orthorhombic Ti2VAu in Ama2 was studied in BEEF-vdW (remark: doubtful: the average over energy may be far from the value at the Fermi level itself, and can even change the other way), where its DOS within ~0.2 eV of EF equals 0.898 states/eV per atom.

rhombohedral Ba2AuCu in R3m (+1.2% uniaxial strain along [1-100]) was studied in r2SCAN+SOC, where its DOS within ~0.2 eV of EF equals 0.660 states/eV per atom and its Fermi velocity averaged over the Fermi surface equals 3.425 10⁵ m/s.

Within MS0, orthorhombic In3SbSe2 in Immm (at 0.5 GPa) is found to have a DOS within ~0.2 eV of EF of 0.281 states/eV per atom.

hexagonal Mo2GaC in P63/mmc (on the lattice of Hf2GaC) was studied in HSE06 hybrid DFT, where its DOS within ~0.2 eV of EF equals 0.647 states/eV per atom.

Within DFT-LDA, tetragonal MgLaPd2Si in I-4m2 is found to have a DOS within ~0.2 eV of EF of 0.619 states/eV per atom.

Within r2SCAN meta-GGA, rhombohedral Sn4MgS5 in R-3m (on the lattice of Pb4MgS5) is found to have a DOS within ~0.2 eV of EF of 0.018 states/eV per atom.

Within HSE06 hybrid DFT, tetragonal Zr3In2Si in P4/mmm is found to have a DOS within ~0.2 eV of EF of 0.464 states/eV per atom.

orthorhombic Hf2PtSi2 in Immm was studied in HSE06 hybrid DFT, where its DOS within ~0.2 eV of EF equals 0.379 states/eV per atom, its Hill shear modulus equals 107.3 GPa, its polycrystalline Young's modulus (Hill) equals 269.8 GPa, its VRH Poisson's ratio equals 0.257, its vL (polycrystal) equals 5.171 km s⁻¹ and its transverse sound velocity vt of the polycrystalline aggregate equals 2.960 km s⁻¹.

Within HSE06 hybrid DFT, tetragonal MgRuAs in P4/nmm is found to have a DOS within ~0.2 eV of EF of 0.466 states/eV per atom.

tetragonal ErFe2Si2 in I4/mmm (+2% biaxial strain in the (001) plane) was studied in WC (remark: doubtful), where its DOS within ~0.2 eV of EF equals 3.996 states/eV per atom.

tetragonal CaAlYZn in P4mm was studied in DFT-LDA, where its DOS within ~0.2 eV of EF equals 0.612 states/eV per atom and its Fermi velocity averaged over the Fermi surface equals 3.572 10⁵ m/s.

rhombohedral ordered Zn0.75Cd0.25S0.25Se0.75 in R3m was studied in DFT-LDA (remark: doubtful), where its DOS within ~0.2 eV of EF equals 0.350 states/eV per atom.